DFT results

With PBEsol at r2SCAN's lattice, we obtain for Sn on Ga's site next to interstitial H in beta-Ga2O3 (C2/m) (charge 0, at a 6-fold site of Ga, Cs symmetry, local vibrational mode: the highest of 3, an asymmetric Ga-H-Ga stretch) a harmonic wavenumber of 1574 cm-1.
Calculations on the gas-phase reaction AlMe3(PH3) → AlMe3 + PH3 with a collision-limit estimate on CCSD(T)//PBE0-D3(BJ) (remark: not checked against measurements; at the collision or kT/h limit) yield a log10 of an upper bound on the high-pressure rate constant in s⁻¹ (300 °C) of 13.1.
With PBEsol ΔSCF on r2SCAN+rVV10 geometries, we obtain for an Al atom (bonded to 3 C, and to O of the surface) of intact adsorbed AlEt3 on Ru(0001), with a quarter layer of O in hcp hollows (2×2) (coverage 0.99 per nm²) (remark: its lab check passed, but had no case like this; its calibration, in a metal, may not carry over) a core-level Al 2p3/2 binding energy (from the Fermi level, calibrated to one measured line) of 71.76 eV.
Calculations on subsurface H_i in W(110) (the most weakly bound atom of an adsorbed layer of 15.8 H atoms/nm² (9 per cell), with the others left on the surface, most stable site up to 2.15 Å deep) with rev-vdW-DF2 (remark: this method missed its lab check on pure metals; metastable, as a structure with another adatom moved lies lower) yield an energy relative to H on the surface of 1.18 eV.
Calculations on the gas-phase reaction Zr(OMe)4(PMe3) → Zr(OMe)4 + PMe3 with a collision-limit estimate on ωB97M(2)//PBE0-D3(BJ) (remark: not checked against measurements; at the collision or kT/h limit) yield a log10 of an upper bound on the high-pressure rate constant in s⁻¹ (300 °C) of 13.1.
Calculations on carbon in an interstitial position (C_{i}) in monoclinic HfO2 (#14) (net spin 1 μB at charge -3 and 0 μB at charge -4, in a metastable form at charge -4) with HISS (remark: one charge is never the lowest (negative U); the same atoms are lower as another defect; such values missed their lab check) yield a relaxation energy (charge -3, from the geometry of charge -4) of 1.68 eV, a Huang Rhys factor (charge -3, from the geometry of charge -4) of 83, an effective phonon energy (charge -3, along the -3/-4 configuration coordinate) of 17 meV, a relaxation energy (charge -4, from the geometry of charge -3) of 1.38 eV, a Huang Rhys factor (charge -4, from the geometry of charge -3) of 72 and an effective phonon energy (charge -4, along the -3/-4 configuration coordinate) of 16 meV.
Calculations on an In atom (with a share of the trapped electrons; neighbours O at 2.07, 2.11, 2.14 and 2.50 Å; nearest metal Ga at 2.78 Å; 1.57 Å from the defect) at an O vacancy (charge 0; the missing O was bonded to 2 In and 1 Ga; nearest metals In at 1.6 Å, Ga at 1.9 Å, In at 2.0 Å, Ga at 3.2 Å and Ga at 3.2 Å) in amorphous multicomponent oxide with In, Ga and Zn cations in a mole ratio of 1:3:2 with r2SCAN meta-GGA (remark: not checked against measurements; a learned potential made the glass; with the core hole its sign may differ) yield an initial-state In 1s binding-energy shift (relative to its element's mean in the defect-free film) of 0.35 eV and an initial-state In 1s binding-energy shift (relative to the same atom without the defect) of 0.42 eV.
Calculations on Cu(cyclo[CCH2CH2CHCHCH2CH2CH]) adsorbed on Al-terminated θ-CuAl2(001) with rev-vdW-DF2 (remark: the surface itself rearranges) yield a net Bader charge on the adsorbate of -2.41 e, a work function change on adsorption (one adsorbate per 1.46 nm²) of -0.36 eV and a highest harmonic wavenumber of the adsorbate of 3022 cm-1.
Calculations on an isolated pair of neutral Li and Mg atoms (lowest electronic state found, relative to the separate atoms) with scalar-relativistic Hartree-Fock (remark: not checked against measurements) yield an interaction energy (0.25 Å apart) of 587.9 eV, an interaction energy (0.3 Å apart) of 413.9 eV, an interaction energy (0.35 Å apart) of 310.3 eV, an interaction energy (0.4 Å apart) of 241.5 eV, an interaction energy (0.45 Å apart) of 187.9 eV and an interaction energy (0.5 Å apart) of 145.2 eV.
Calculations on the CsCl-type NiAl(110) / Si-terminated fluorite CoSi2(111) junction (listed from the bottom up, strained by up to 2.8%, each crystal's close-packed rows turned from the last one's by 9°) with PBEsol + Landauer transport (remark: the same calculation in r2SCAN missed its lab check on sharp joins of pure metals; an idealized interface) yield a specific resistance of 2.53 fΩ m², a mean electron reflection probability (incident from the lower NiAl) of 73.2 %, a mean electron reflection probability (incident from the upper CoSi2) of 67.1 % and a Landauer conductance per area of 0.2771 ×10¹⁵ S/m².
Calculations on zinc-blende SiC (3C, F-43m) with 3.12% Sn substitution on the C sublattice (1.5×10²¹ dopants/cm³) (periodic array of neutral dopants, at the undoped r2SCAN lattice, no spin-orbit coupling) with TASK on r2SCAN geometries (remark: not checked against measurements; the valence band edge is ill-defined) yield a calculated mean energy of the lowest impurity band in the gap (above the valence band edge) of 0.57 eV, a calculated bottom of the lowest impurity band in the gap (above the valence band edge) of 0.40 eV, a calculated top of the lowest impurity band in the gap (above the valence band edge) of 1.11 eV, a filling of the lowest impurity band in the gap of 100 %, a share on Sn of the lowest impurity band in the gap of 34 % and a share on Sn's neighbors of the lowest impurity band in the gap of 21 %.
With transition-state theory on optB88-vdW//r2SCAN+rVV10, we obtain for the reaction N-H* + Mo(NMe2)4 → N-Mo(NMe2)3* + HNMe2 (Mo(NMe2)4 = tetrakis(dimethylamido)molybdenum) at a full inhibitor layer of acetylacetone (enol) (bound by Hacac + NH2* → C5H7O2* + NH3; 3.4 per nm²), less one molecule per cell, on a-Si3N4 slab terminated by NH2 (4.3 nm⁻²) and NH (4.3 nm⁻²) (1.16 nm² cell, gas at 10 Pa) (remark: not checked against measurements; its edge-sharing tetrahedra may be unusually reactive; its electronic state is in doubt; one patch of a glass that a learned potential made; the slab has a lower form; with estimated vibrations) a log10 of the net rate per site in s⁻¹, ignoring competing reactions (150 °C) of -31.9, a log10 of the net rate per site in s⁻¹, ignoring competing reactions (250 °C) of -26.3 and a log10 of the net rate per site in s⁻¹, ignoring competing reactions (350 °C) of -22.5.
With r2SCAN+rVV10, we obtain for OsO4 adsorbed on α-cristobalite SiO2(101) with 4.9 single silanols per nm² (coverage 0.61 per nm², intact) a deformation energy of the surface of 0.08 eV, a deformation energy of the adsorbate of 0.07 eV, an interaction energy of the deformed adsorbate and surface of -0.62 eV, a nonlocal dispersion term of the adsorption energy of -0.18 eV, a zero-point energy change on adsorption of 0.02 eV and a highest harmonic wavenumber of the adsorbate of 1022 cm-1.
Calculations on an In atom (with a share of the trapped electrons; neighbours O at 2.16, 2.17 and 2.25 Å; nearest metal In at 2.93 Å; 4.36 Å from the defect) at interstitial H (charge -1; as a hydroxyl; nearest metals Zn at 2.5 Å, In at 2.6 Å, In at 2.7 Å, Zn at 2.8 Å and In at 2.8 Å) in non-crystalline In-Zn oxide of metal composition In:Zn = 1:1 with r2SCAN meta-GGA (remark: not checked against measurements; a learned potential made the glass; it may ionize in a larger cell; metals trap two of the electrons, and in HSE06 such forms are almost never as stable as charge +1; includes a lasting rearrangement of the glass; without the cell's charged background, about 0.2 eV higher per unit of positive charge; with the core hole its sign may differ) yield an initial-state In 1s binding-energy shift (relative to its element's mean in the defect-free film) of 0.24 eV and an initial-state In 1s binding-energy shift (relative to the same atom without the defect) of -0.07 eV.
With HISS, we obtain for a Si dangling bond (backed by three Si, a centre of the Pb family) near the interface of interface between SiO2 and Si(110) (0.8 Å into the Si from interface 2, Fermi level at the VBM of Si, against H2 molecules) (remark: one site in one model; not checked against measurements) a formation energy from the H-passivated site (charge +1) of 0.92 eV, a formation energy from the H-passivated site (charge 0) of 1.16 eV and a formation energy from the H-passivated site (charge -1) of 2.64 eV.
With r2SCAN ΔSCF on r2SCAN+rVV10 geometries, we obtain for a surface Ta atom (bonded to 5 N and H, and to C of the adsorbate; 0.7 Å below the adsorbate-free surface's top heavy atom; one of 2 alike) beside intact adsorbed AlMe3 on clean c-TaN(100) with a distorted structure (coverage 0.65 per nm²) (remark: its lab check passed, but had no case like this; the thin slab distorts; the surface is metastable, as it has a lower form; the slab is probably too thin, so it may be 0.4 eV off) a core-level Ta 4f7/2 binding-energy shift (relative to the substrate's own line) of -0.08 eV, an initial-state part of the Ta 4f7/2 shift (relative to the substrate's own line) of -0.17 eV and a final-state (screening) part of the Ta 4f7/2 shift (relative to the substrate's own line) of 0.09 eV.